DFT results

When ordered GaTe0.5S0.5 (space group C2/m, monoclinic) is calculated with MS2 (remark: doubtful: it includes the strain energy of another functional's geometry), the E_form is -0.48 eV/atom.
We ran PBEsol+SOC on Sc4RhPd3 (space group P4/mmm, tetragonal) (remark: doubtful) and found that its DOS near E_F (about ±0.2 eV) is 0.606 states/eV per atom.
When TiV2C2 (space group R-3m, rhombohedral) is calculated with vdW-DF-cx, the E_form is -0.70 eV/atom.
When Hf3RuGa2 (space group P4/mmm, tetragonal) is calculated with r²SCAN, the E_form is -0.48 eV/atom.